LiCa2Br5 [#63] by r2SCAN+rVV10 → volume 32.7 Å3/atom
K3ScSb2S6 [#12] by r2SCAN+rVV10 → volume 24.6 Å3/atom